Compound & Symmetry & System & Functional & D(E) averaged from about 0.2 eV below to about 0.2 eV above EF [states/eV per atom] & Spin polarization near the Fermi level [%] & Largest single-site spin moment (m_max) [μ_B] \\
\hline
tungsten vanadium oxide (WVO₄) & I-4m2 & fixed TiVO₄ cell & DFT-PBE & 0.529 & 70.03 & 1.933 \\